Simulation summary

When Mg3Cu2Sn [P4/mmm] is calculated with r2SCAN+SOC, the ΔH_f is -0.06 eV/atom. We ran r2SCAN on cubic GaCuC4N4 [P-43m, #215] (-0.75% uniaxial strain along [111]) and found that its average volume per atom is 19.6 A^3/atom. When tetragonal NbHf2LuO8 [I-4, #82] is calculated with r2SCAN+rVV10, the calculated E_g is 3.74 eV. We ran rVV10 on trigonal ZrHf2Se4Te2 [P3m1, #156] and found that its elastic stiffness coefficient c33 is 42.59 GPa, its elastic stiffness coefficient c44 is 11.16 GPa and its polycrystalline Poisson's ratio ν (Hill average) is 0.242.